Simulation summary

* Ru₂TaTi [No. 123]: PBEsol formation energy from the elements -0.5 eV/atom
* beryllium monoxide [No. 136]: PBEsol formation energy from the elements -2.8 eV/atom; vs experimental value: BeO (wurtzite, P63mc): formation enthalpy = -609.6 kJ/mol (298 K)
* CsInSe₂ [No. 140]: PET-OMAD-S (machine-learned potential) formation energy from the elements -0.9 eV/atom
* B₂NP [No. 115]: r²SCAN formation energy from the elements -0.4 eV/atom